Calculated properties

formula, system, theory, remark, result
the aqueous cleavage of the Si-N bond of Si(OH)3-NH2 (a cluster model of silicon nitride) by two HF, "3 further explicit waters, etchant at 1 mol/L, its parts already together, associative path", r2SCAN-D4/SMD//B3LYP-D4, this method missed its lab check; the change with temperature is unreliable; ωB97M-V's Si-N barriers are far below those from measured etch rates, "log10 k (Eyring, per bond, k in s⁻¹, 80 °C, 1 M preassociated etchant) 10.7"
polar orthorhombic (Pca21) ZrO2 with Y on 9.38% of the cation sites and V on 9.38% of the cation sites, "stress-free, one quasi-random Zr26Y3V3O64 cell", PBEsol, not checked against measurements; the polar phase is strongly distorted, calculated VBM–CBM gap (counting any defect levels) 2.03 eV
Si(100) 2×1 with both atoms of every dimer bearing one H, "etch step (*Ge)2(*SiH)SiH + H2O2(g) → (*Ge)(*SiH)SiH(OH) + *Ge(OH) (H2O2 breaking the Si-Ge back bond; Ge in place of two of the site's Si neighbours), 1.18 nm² surface cell", rev-vdW-DF2//r2SCAN+rVV10, not checked against measurements, "ΔE_ads before reaction (negative if bound) -0.27 eV; reaction energy referenced to the separated reactants -3.26 eV; lowest reaction energy found among the sites, separated reactants to product -3.46 eV"
gaseous CHFBrI, name: bromofluoroiodomethane, ωB97M-V//ωB97X-D3(BJ), not checked against measurements; spin-contaminated, vertical photodetachment energy of the anion (loosely associated fragments) 3.37 eV